Simulation summary

r2SCAN run on Co₃RuPd₄Si₄ (space group I4̄2m, no. 121) finished: volume = 13.1 Å³/atom
MACE-MPA-0 (machine-learned potential) run on ZrSH₂ (space group R3m, no. 160) finished: volume = 11.2 Å³/atom
optB88-vdW run on Nb₅In (space group P4/mmm, no. 123), (001) in-plane biaxial strain of +3.6% finished: volume = 19.4 Å³/atom
HSE06 run on InAlGa₃PAs₄ (space group Cm, no. 8) finished: volume = 23.4 Å³/atom
PBEsol run on B27 TiSi, (001) in-plane biaxial strain of +1% finished: volume = 14.7 Å³/atom
HSE06 run on BaCu2 (space group P6/mmm) finished: volume = 25.8 Å³/atom
PBEsol run on YScAl₂N₄ (space group C2/m, no. 12) finished: volume = 10.6 Å³/atom
r2SCAN run on ZnHg₃SSeTe₂ (space group Cm, no. 8) finished: volume = 29.6 Å³/atom